DFT results

crystal	space group	case	functional	max. displacement of host atoms [Å]
HfZrO4	I41/a	neutral O vacancy, 24-atom cell	PBE	0.235
InGaSSe	R3m	neutral H interstitial, 28-atom cell	PBE+D3(BJ)	0.572
CuAu-ordered AgInSe2	-	neutral fluorine in an interstitial position (F_{i}), 32-atom cell	PBEsol	0.266
Ti2NbVO8	P1	neutral H interstitial, 36-atom cell	LDA	0.498
In5AlSb6	Pmm2	neutral O interstitial, 24-atom cell	PBEsol	0.597
τ-boride Ti3Co20B6	-	neutral boron antisite on the cobalt site (BCo) (14-fold site), 29-atom cell	PBE	0.105
CuPt-ordered Ga2PAs	R3m	neutral F interstitial, 28-atom cell	PBEsol	0.127
SiO2	P6322, #182	neutral lithium in an interstitial position (Li_{i}), 36-atom cell	PBE	0.487
Lu2MnS4	Fd-3m, #227	neutral carbon in an interstitial position (C_{i}), 28-atom cell	PBEsol	1.463
Pt	-	neutral interstitial platinum (Pt_{i}), 27-atom cell	r2SCAN	0.388
FeB-type LaSi	Pnma	neutral Si vacancy, 32-atom cell	PBEsol	0.096
TiO2	Pnma	neutral Li interstitial, 24-atom cell	PBE	0.342